formula; case; method; remark; result
non-crystalline SiO2 carrying 4.1 OH per nm² of surface; "C atom (in C12H14Hf; bonded to H, 2 C and Hf; one of 8 alike) of the adsorbed product of the step O-H* + O-Hf(MeCp)2(OMe)* → (O)2Hf(MeCp)2* + MeOH (earlier: Hf(MeCp)2Me(OMe) binds at O-H and loses Me as CH4), surface coverage 0.69 nm⁻²"; r²SCAN+rVV10; "one small patch, and a learned potential made the glass; the surface is metastable, as it has a lower form; the product may have lower forms"; "d(C–H) 1.08 Å; length of the shortest carbon–carbon bond 1.41 Å; longest C–C bond length 1.43 Å; d(C–Hf) 2.50 Å; vertical position with respect to the top non-H surface atom prior to adsorption 2.9 Å"
clean (100)-oriented TiN surface; "C atom (bonded to H and 2 C; one of 4 alike) of intact adsorbed benzotriazole, surface coverage 0.86 nm⁻²"; r²SCAN+rVV10; -; "d(C–H) 1.08 Å; bond distance R(C–C) 1.39 Å; vertical position with respect to the top non-H surface atom prior to adsorption 3.9 Å"
Mo(110), with half a layer of O in threefold hollows (2×1); "C atom (bonded to H, 2 C and Zr; one of 5 alike) of intact adsorbed ZrCp(NMe2)3, coverage 0.89 per nm²"; r²SCAN+rVV10; at best metastable, as a reacted form is lower; "d(C–H) 1.08 Å; length of the shortest carbon–carbon bond 1.40 Å; longest C–C bond length 1.42 Å; d(C–Zr) 2.60 Å; vertical position with respect to the top non-H surface atom prior to adsorption 4.2 Å"
amorphous Al2O3 with 7.2 F per nm²; "C atom (bonded to 3 H and Si; one of 3 alike) of intact adsorbed SiMe3(NMe2), coverage 0.90 per nm²"; r²SCAN+rVV10; "one small patch, and a learned potential made the glass; the surface is metastable, as it has a lower form; a bond of the surface opens"; "d(C–H) 1.09 Å; d(C–Si) 1.86 Å; vertical position with respect to the top non-H surface atom prior to adsorption 0.9 Å"
2×1-reconstructed Si(100) slab with both atoms of every dimer singly H-terminated; "C atom (in C5H6F3O2; bonded to H, O and 2 C) of reacted trifluoroacetylacetone (enol) (turned into C5H6F3O2 (with H from the slab, on Si)), surface coverage 0.85 nm⁻²"; r²SCAN+rVV10; other products may be lower; "d(C–H) 1.10 Å; d(C–O) 1.43 Å; length of the shortest carbon–carbon bond 1.49 Å; longest C–C bond length 1.53 Å; vertical position with respect to the top non-H surface atom prior to adsorption 2.5 Å"
clean W(110) surface; "C atom (bonded to 3 H and Si; one of 3 alike) of intact adsorbed SiMe3(NMe2), surface coverage 0.88 nm⁻²"; r²SCAN+rVV10; -; "d(C–H) 1.09 Å; d(C–Si) 1.88 Å; vertical position with respect to the top non-H surface atom prior to adsorption 5.3 Å"
non-crystalline HfO2 carrying 6.7 OH per nm² of surface; C atom (bonded to H and 3 F) of intact adsorbed CHF3, surface coverage 0.84 nm⁻²; r²SCAN+rVV10; one small patch, and a learned potential made the glass; "d(C–H) 1.09 Å; C-F bond length (min) 1.34 Å; C-F bond length (max) 1.36 Å; vertical position with respect to the top non-H surface atom prior to adsorption -1.1 Å"
O(2×2)/Ru(0001) surface with hcp-site O at 1/4 ML coverage; "C atom (in C5H5Ru; bonded to H, 2 C and Ru; one of 5 alike) of the adsorbed product of the step RuCp2 → Ru(C5H5)* + C5H5*, surface coverage 0.99 nm⁻²"; r²SCAN+rVV10; the product may have lower forms; "d(C–H) 1.08 Å; bond distance R(C–C) 1.43 Å; d(C–Ru) 2.17 Å; vertical position with respect to the top non-H surface atom prior to adsorption 3.2 Å"